DFT results

## hexafluorobutadiene adsorbed on hydroxylated monoclinic ZrO2(-111), with 4.5 bridging OH per nm², coverage 0.75 per nm², intact
r²SCAN+rVV10 results
minimum C-Zr distance between adsorbate C and surface Zr: 2.42 Å
minimum F-Zr distance between adsorbate F and surface Zr: 2.39 Å
minimum C-O distance between adsorbate C and surface O: 1.34 Å
minimum H-bond length, surface O-H···F (H···acceptor distance): 1.86 Å
largest change in carbon-carbon bond length on adsorption: 0.179 Å
largest C-F bond length change upon adsorption: 0.151 Å